First-principles data

the reaction POBr2(g) + e⁻ → PBr2⁻(g) + O(g) was studied in ωB97M-V//ωB97X-D3(BJ) (remark: not checked against measurements), where its 0 K thermochemical threshold energy equals 2.97 eV.
Within CCSD(T)//ωB97X-D3(BJ), the gas-phase dissociative ionization e⁻ + RuClBr2 → RuClBr⁺ + Br + 2 e⁻ (remark: not checked against measurements) is found to have a 0 K thermochemical threshold energy of 11.47 eV.
The (111) CTB in silicon (Si) (Fd-3m) (ε∥ = −2% (biaxial, in-plane, tension positive)) was studied in HSE06 on r2SCAN geometries (remark: not checked against measurements), where its planar fault energy equals 6.7 mJ/m².
The reaction C5H13O2Si* + H2O → C5H14O3Si + H* at a full inhibitor layer of trimethoxy(propyl)silane (bound by Si(nPr)(OMe)3 + H* → SiC5H13O2* + CH4O; 2.5 per nm²) on amorphous HfO2 with 6.7 OH per nm² (1.19 nm² cell, gas at 10 Pa) was studied in transition-state theory on optB88-vdW//r2SCAN+rVV10 (remark: r2SCAN+rVV10 missed its lab check on layers' densities and losses; a higher saddle may lie on the way; one patch of a glass that a learned potential made; with estimated vibrations), where its base-10 logarithm of the unimolecular rate constant from the adsorbed state in s⁻¹ at 250 °C equals -1.6.
Within r²SCAN, C bound to the Ni vacancy in trinickel aluminide (Ni3Al) (Pm-3m) (C coordinated by 5 Ni) (remark: run without spin, though r2SCAN would give the crystal moments) is found to have a C Bader charge of -0.76 e and a carbon atomic volume V from Bader partitioning of 8.6 Å3.
Within ωB97X-D3(BJ), the gas-phase protolysis Al(CH3CH(CH3)O)(CH3)2 + HCl → Al(CH3)2Cl + CH3CH(CH3)OH is found to have an entropy of reaction at 298 K and 1 bar of 20.0 J/(mol K) and a change in zero-point energy on reaction of 11.0 kJ mol⁻¹.
Within r2SCAN ΔSCF on r2SCAN+rVV10 geometries, a surface Ta atom (bonded to H and 5 N, and to B of the adsorbate; 0.6 Å below the adsorbate-free surface's top heavy atom; one of 2 alike) beside reacted B2H6 (rearranged) on clean c-TaN(100) with a distorted structure (θ = 0.65 nm⁻²) (remark: its lab check passed, but had no case like this; the thin slab distorts; the surface is metastable, as it has a lower form; the slab is probably too thin, so it may be 0.4 eV off; its calibration, in a metal, may not carry over; other products may be lower) is found to have a binding energy of the Ta 4f7/2 photoemission line (zero at the Fermi level, calibrated using one measured line) of 23.77 eV.
Within rev-vdW-DF2, the reaction Al(CH3CH(CH2)CH3)3(g) + Ir(acac)(CO)2(g) → IrAl(s) + CH3C(O)CHCCH2(g) + 2 CH3C(CH2)CH3(g) + CH3CCH(g) + 3 CO(g) + 4 H2(g) (acac: acetylacetonate) (remark: this method missed its lab check, putting depositions too far uphill) is found to have a reaction energy (electronic) of 7.56 eV, a Gibbs free energy of reaction at 200 °C and 1 bar partial pressure of each gas of 0.01 eV, a Gibbs free energy of reaction at 300 °C and 1 bar partial pressure of each gas of -1.30 eV and a Gibbs free energy of reaction at 400 °C and 1 bar partial pressure of each gas of -2.62 eV.
An O atom (bonded to 1 Ga and 2 Zn; to 1 Ga and 3 Zn without the defect; 3.37 Å from the defect) at an O vacancy (charge +2; the missing O was bonded to 1 In and 3 Zn; nearest metals Zn at 2.0 Å, Zn at 2.3 Å, In at 2.4 Å, Zn at 2.6 Å and Zn at 3.3 Å) in amorphous In-Ga-Zn-O (In:Ga:Zn = 1:1:4) was studied in r²SCAN (remark: not checked against measurements; a learned potential made the glass; without the cell's charged background, about 0.2 eV higher per unit of positive charge; with the core hole its sign may differ), where its O 1s binding energy shift without final-state effects, relative to the O average in the defect-free film equals -0.13 eV and its ΔEB(O 1s, initial state) with respect to the same site in the defect-free cell equals -0.33 eV.
An Al atom (bonded to 4 O at 1.73 to 1.80 Å; 2.5 Å from the defect's centre; 4.2 Å into the amorphous Al2O3 from the interface at the N face (000-1) of Al0.25Ga0.75N) at an O vacancy (charge +2; 3.2 Å into the amorphous Al2O3 from the interface at the N face (000-1) of Al0.25Ga0.75N) in a stack of Al2O3 layer on the (0001) surface of Al0.25Ga0.75N was studied in PBEsol ΔSCF on HSE06 geometries (remark: atoms' shifts narrowly missed their lab check; one small model of the interface; the glass has partly ordered; includes a wider rearrangement of the stack; atoms move off their sites; the frozen core made Al's shifts 12% off in test molecules), where its change in the same atom's Al 2p binding energy on introducing the defect equals 0.52 eV, its Al 2p chemical shift due to initial-state effects, relative to the same atom in the defect-free system equals 0.46 eV and its Al 2p chemical shift due to final-state effects, relative to the same atom in the defect-free system equals 0.06 eV.
An In atom (with a share of the trapped electrons; neighbours O at 2.10, 2.24 and 2.30 Å; nearest metal In at 2.99 Å; 3.11 Å from the defect) at interstitial H (charge -1; as a hydroxyl; nearest metals Zn at 2.4 Å, Ga at 2.4 Å, Zn at 2.7 Å, In at 3.1 Å and In at 3.3 Å) in amorphous InGaZnO4 was studied in LAK on r2SCAN geometries (remark: such values missed their lab check, which had only other elements; a learned potential made the glass; metals trap two of the electrons, and in HSE06 such forms are almost never as stable as charge +1; includes a lasting rearrangement of the glass), where its ¹¹⁵In NMR quadrupolar coupling parameter C_Q equals -278 MHz and its quadrupole asymmetry parameter η equals 0.45.
The band of the rock of CH3 bonded to N (mixed with the antisymmetric deformation of CH3 bonded to N; the highest in wavenumber of 3 such; one mode per cell) at the reacting site after the step O-H* + Mo(NtBu)2(NMe2)2 → O-Mo(NtBu)2(NMe2)* + HNMe2 on α-cristobalite SiO2(101) with a single-silanol density of 4.9 nm⁻² (lateral cell size 1.6 nm²) was studied in GGA-PBEsol (remark: such values missed their lab check in r2SCAN+rVV10; the product may have lower forms), where its harmonic wavenumber equals 1230 cm-1.
a pair of neutral Ca and Ta atoms in vacuum (lowest-energy state found, zero impact parameter, as a function of c.m. collision energy) was studied in scalar-relativistic ωB97M-V (remark: not checked against measurements), where its distance of closest approach at 300 eV equals 0.841 Å, its distance of closest approach at 1000 eV equals 0.608 Å and its distance of closest approach at 3000 eV equals 0.4332 Å.
the elementary step chain-C6* → 2 CCC* over Ir(211) (chain-C6: a chain of bare carbon atoms) was studied in harmonic transition-state theory on optB88-vdW//rev-vdW-DF2 (remark: the same calculation in rev-vdW-DF2 missed its lab check on barriers; a much lower path may exist), where its log10 of the forward rate constant in s⁻¹ at 200 °C equals -4.7, its log10 of the forward rate constant in s⁻¹ at 300 °C equals -1.4, its log10 of the forward rate constant in s⁻¹ at 400 °C equals 0.9 and its log10 of the reverse reaction rate per site in s⁻¹ at unit coverages and 300 °C equals -5.6.
Within rev-vdW-DF2, PH2(ads) on Mo5Si3(110) with Si termination (remark: this method missed its lab check) is found to have a formation energy referenced to gas-phase PH3 and H2 of -1.83 eV.
Within r²SCAN, fcc Rh(100) slab with a clean, flat surface (116 Å² surface supercell) (remark: not checked against measurements) is found to have a share of surface-reflected electrons that conserve k∥ of 1 and an electron interband reflection coefficient of 0.21.
Within HSE, the Mn_Si defect in beta-silicon nitride (charge -1, spin 2, about Cs symmetry, nucleus: N with 2 Si at 1.69 to 1.70 Å and 1 Mn at 1.85 Å, 1.85 Å from the atom with the most spin) is found to have a smallest-magnitude principal value of the ¹⁴N hyperfine tensor of -2.68 MHz, a ¹⁴N principal hyperfine coupling constant (middle by magnitude) of -4.23 MHz, a ¹⁴N hyperfine A-tensor eigenvalue with the largest absolute value of -6.68 MHz and a core-polarization correction to the ¹⁴N Fermi-contact hyperfine coupling of 0.49 MHz.
Within r2SCAN+rVV10, a surface O atom (bonded to 2 Al, and to Hf of the adsorbate; accepting an H bond from O; level with the adsorbate-free surface's top heavy atom) beside the adsorbed product of the step O-H* + Hf(NEt2)4 → O-Hf(NEt2)3* + HNEt2 on hydroxylated α-Al2O3(0001), with 15.3 bridging OH per nm² (coverage 0.73 per nm²) (remark: the product may have lower forms) is found to have an O-Al bond length (min) of 1.80 Å, a longest O-Al bond distance of 1.90 Å, an O(surface)-Hf(adsorbate) bond distance of 2.05 Å and a H···acceptor distance of the hydrogen bond accepted from O of 2.18 Å.
Within r²SCAN, the Mn-doped Σ9 (114)[1-10] symmetric tilt grain boundary in bcc Mo (Mo-site substitution, solute areal density 2.37 nm⁻²) (remark: the functionals differ on the solute's moment) is found to have a magnetic moment of the Mn solute of 2.38 μB.
Within r²SCAN, the 14 Ga atoms in amorphous In-Ga-Zn-O (In:Ga:Zn = 2:1:2) (defect-free, melt-quenched sample 2) (remark: not checked against measurements; a learned potential made the glass) is found to have a site-averaged Ga 1s binding energy shift ΔEB neglecting final-state effects for the 7 atoms with a first coordination shell of 4 O, relative to the overall Ga average of 0.02 eV and a site-averaged Ga 1s binding energy shift ΔEB neglecting final-state effects for the 7 atoms with a first coordination shell of 5 O, relative to the overall Ga average of -0.02 eV.
Within ωB97M-V//ωB97X-D3(BJ), e + Cu(PF3) → Cu+ + PF3- + e (ion-pair production, gas phase) (remark: not checked against measurements) is found to have a 0 K thermochemical threshold energy of 8.31 eV.
N-doped 3C-SiC (F-43m) with 3.12% of the Si sites substituted (1.5×10²¹ cm⁻³) (ordered doping, neutral 3m-symmetry centers, lattice parameters constrained to undoped r2SCAN values, excluding spin-orbit coupling) was studied in LAK on r2SCAN geometries (remark: not checked against measurements; the valence band edge is ill-defined), where its calculated mean energy of the majority-spin N p level in the gap (above the valence band edge) equals 1.12 eV, its calculated bottom of the majority-spin N p level in the gap (above the valence band edge) equals 0.93 eV, its calculated top of the majority-spin N p level in the gap (above the valence band edge) equals 1.25 eV, its occupation of the in-gap majority-spin N p state equals 100 % and its share on N of the majority-spin N p level in the gap equals 36 %.
Within HSE, V_O in amorphous In-Ga-Zn-O (In:Ga:Zn = 1:2:1 at. ratio) (remark: a learned potential made the glass; probably too shallow; leaves out levels buried in the valence band) is found to have a site-to-site standard deviation of the filled Kohn-Sham defect level, q = 0 of 0.33 eV.
Within optB88-vdW on rev-vdW-DF2 geometries, an ordered monolayer of the sulfonic acid C6H6O3S (R-SO3H → RSO3* + ½ H2, R = phenyl) on unmodified copper (111) (surface density 4.55 molecules per nm², 2 in each cell) (remark: not checked against measurements; noisy by about 0.05 eV) is found to have a Φ_bare of 5.08 eV.
the N(CH3)3* → CH3N(CH2)CH3* + H* step on the Al-terminated γ-TiAl(110) slab was studied in harmonic transition-state theory on RPBE//rev-vdW-DF2, where its log10 of the forward rate constant in s⁻¹ at 200 °C equals -4.8, its log10 of the forward rate constant in s⁻¹ at 300 °C equals -1.7, its log10 of the forward rate constant in s⁻¹ at 400 °C equals 0.4, its log10 of the reverse reaction rate per site in s⁻¹ at unit coverages and 300 °C equals -0.1 and its reactive sticking coefficient at 300 °C (log10) equals -16.4.
Within PBEsol on r2SCAN geometries, gallium diffusing by the vacancy mechanism in nickel monoaluminide (NiAl) (Pm-3m) (substituting for Al, as a complex with a vacant Al site) (remark: not checked against measurements; an upper bound; activation energies built on it missed their lab check) is found to have an Em (3D) of 1.99 eV and an E_saddle,max (solute hops) − E_min (solute–vacancy pair) of 1.66 eV.
one copper atom on an unsupported, defect-free monolayer of 1T-HfS2 (adsorption site, 48-atom periodic sheet) was studied in r2SCAN+rVV10 (remark: the spin state depends on the k-mesh), where its E_HOMO − E_vac (atom side) equals -5.06 eV and its absolute LUMO level on the vacuum scale, atom side equals -4.93 eV.
gaseous Mo(OAc)2 (name: bis(acetato)molybdenum) was studied in binary-encounter-Bethe (BEB) theory on Hartree-Fock orbitals with an ωB97M-V threshold (remark: not checked against measurements; Hartree-Fock's electronic state may differ from DFT's), where its peak electron-impact total ionization cross section (TICS) equals 18.0 Å² and its peak position of the electron-impact ionization cross section equals 89 eV.
gas-phase silyl group transfer between Ga(C2H5)3 and SiH4 producing Ga(C2H5)2(SiH3) and C2H6 was studied in r2SCAN-D4//ωB97X-D3(BJ) (remark: not checked against measurements), where its enthalpy of the singlet transition state relative to the separated reactants at 298 K equals 104.1 kJ mol⁻¹.
The 60 In atoms in amorphous In-Ga-Zn-O (In:Ga:Zn = 10:1:1) (defect-free, melt-quenched sample 1) was studied in HSE06 on r2SCAN geometries (remark: such values missed their lab check, which had only other elements; a learned potential made the glass), where its mean abs(C_Q) of In-115 over all sites equals 201 MHz, its mean absolute value of C_Q (e²qQ/h) for ¹¹⁵In in the 30 InO5 polyhedra equals 210 MHz and its mean absolute value of C_Q (e²qQ/h) for ¹¹⁵In in the 29 InO6 polyhedra equals 185 MHz.
Within r2SCAN with HSE06 band edges, the F_P defect in zinc-blende gallium(III) phosphide (remark: a further charge may be stable) is found to have a most positive stable charge state of 2 e and a lower end of the stable charge-state range of 0.00 e.
Within r2SCAN+rVV10, polar orthorhombic (Pca21) Hf0.5Zr0.5O2 (Hf16Zr16O64 SQS (one configuration), (111) film, in-plane strain -1% biaxial, single domain, long axis labelled 1, polarization axis labelled 3 with its sense taken from the fluorite parent) (remark: not checked against measurements) is found to have a stiffness tensor element c11 of 423 GPa, a stiffness tensor element c22 of 413 GPa, a stiffness tensor element c33 of 393 GPa, a stiffness tensor element c23 of 136 GPa, a stiffness tensor element c13 of 128 GPa and a stiffness tensor element c12 of 170 GPa.